Simulation summary

Crystal  Space group  Theory  Bulk elastic modulus [GPa]
cubic KRbCd2F6  Fm-3m  AM05  58